Computed values

Formula, System, Theory, Remark, "Average in-plane normal stress, (σ1 + σ2)/2, tension positive [GPa]"
tetragonal (P42/nmc) Hf0.5Zr0.5O2, "clamped to the polar phase's (101) plane at +3% biaxial strain, in its own lowest orientation, one quasi-random Hf16Zr16O64 cell", r2SCAN+rVV10, "the tetragonal cell is distorted, and is tetragonal only on average", 2.6